Computed values

Task: estimate the r2SCAN on r2SCAN+rVV10 geometries result for a C atom (in C4F5; bonded to 2 F and C, and to C of the surface) of reacted hexafluorobutadiene (split into C5H3F5 (with CH3 from the slab, with no bond to the surface) and F (on Si)) on amorphous SiO2 with 4.1 Si-CH3 per nm² (coverage 0.69 per nm²) (remark: one small patch, and a learned potential made the glass; other products may be lower).
Answer: Bader atomic charge q(C) in the electronic ground state 1.19 e, C Bader charge (core-hole state, incl. hole charge) 0.18 e and Bader electrons gained by the adsorbate upon core-hole creation (overestimates the charge transfer) 0.54